Calculated properties

We ran rVV10 on TiNBr (R-3m) (-1% uniaxial strain along [11-20]) (remark: without LO-TO splitting) and found that its ω_max(Γ) is 587 cm⁻¹.

We ran DFT (PBEsol) on Pd (R-3m) (remark: without LO-TO splitting) and found that its ω_max(Γ) is 204 cm⁻¹.

When In3Ga2N4As (R3m) (ε_[0001] = +0.75%, uniaxial) is calculated with PET-OMAD-S (machine-learned potential) (remark: without LO-TO splitting), the ω_max(Γ) is 643 cm⁻¹.

We ran GAM on ordered Mg0.5Zn0.5InF3 (Fm-3m) (remark: without LO-TO splitting) and found that its ω_max(Γ) is 416 cm⁻¹.

When L12 TiAl3 (Pm-3m) (ε_[110] = +1%, uniaxial) is calculated with PET-OMAD-S (machine-learned potential) (remark: without LO-TO splitting), the ω_max(Γ) is 337 cm⁻¹.

When ZrTiCu4In2 (P4/mmm) is calculated with PET-OMat-S (machine-learned potential) (remark: without LO-TO splitting), the ω_max(Γ) is 223 cm⁻¹.

We ran DFT (PBEsol) on InSbF6 (C2/m) (+1.5% shear strain between [100] and [010]) (remark: without LO-TO splitting) and found that its ω_max(Γ) is 537 cm⁻¹.

We ran r²SCAN+D3(BJ)-ATM on K3Ca2F7 (I4/mmm) (remark: without LO-TO splitting) and found that its ω_max(Γ) is 463 cm⁻¹.